DFT results

We ran scalar-relativistic MP2 on a pair of neutral F and Ba atoms in vacuum (zero of energy at infinitely separated atoms, lowest electronic state obtained) (remark: not checked against measurements) and found that its pair interaction energy at an interatomic distance of 1.8 Å is -4.581 eV.
When a pair of neutral Co and Rh atoms in vacuum (zero of energy at infinitely separated atoms, lowest electronic state obtained) is calculated with scalar-relativistic Hartree-Fock (remark: not checked against measurements), the pair interaction energy at an interatomic distance of 0.7 Å is 551.0 eV, the pair interaction energy at an interatomic distance of 0.8 Å is 313.8 eV, the pair interaction energy at an interatomic distance of 0.9 Å is 187.0 eV, the pair interaction energy at an interatomic distance of 1 Å is 115.0 eV, the pair interaction energy at an interatomic distance of 1.1 Å is 72.68 eV and the pair interaction energy at an interatomic distance of 1.2 Å is 47.30 eV.
We ran scalar-relativistic CCSD(T) on a pair of neutral Cr and Fe atoms in vacuum (zero of energy at infinitely separated atoms, lowest electronic state obtained) (remark: not checked against measurements) and found that its pair interaction energy at an interatomic distance of 0.25 Å is 6947.7 eV, its pair interaction energy at an interatomic distance of 0.3 Å is 4445.1 eV, its pair interaction energy at an interatomic distance of 0.35 Å is 2999.8 eV, its pair interaction energy at an interatomic distance of 0.4 Å is 2121.4 eV, its pair interaction energy at an interatomic distance of 0.45 Å is 1537.8 eV and its pair interaction energy at an interatomic distance of 0.5 Å is 1075.0 eV.
We ran scalar-relativistic MP2 on a pair of neutral Cr and Ir atoms in vacuum (zero of energy at infinitely separated atoms, lowest electronic state obtained) (remark: not checked against measurements) and found that its pair interaction energy at an interatomic distance of 0.9 Å is 226.1 eV.